Computed values

Within DFT (r2SCAN), an O atom (bonded to 1 In, 2 Ga and 1 Zn; 3.43 Å from the defect) at an O vacancy holding two H (charge 0; as two H on metals; the missing O was bonded to 3 Zn; nearest metals Zn at 1.6 Å, Zn at 2.1 Å, Zn at 2.3 Å, Zn at 3.1 Å and In at 3.7 Å) in a-InGaZnO4 cooled at a rate of 270 × 10¹² K/s (remark: such values missed their lab check; a learned potential made the glass) is found to have a nuclear quadrupole coupling constant C_Q of ¹⁷O of -4.21 MHz and a quadrupolar asymmetry parameter ηQ of 0.64.